Calculated properties

r2SCAN+D3(BJ) run on As₂S₂Se in #160, (0001) plane strained biaxially by +0.5% finished: elastic strain energy = 0.456 meV per atom, average of the two in-plane principal stresses (tension taken as positive) = 0.742 GPa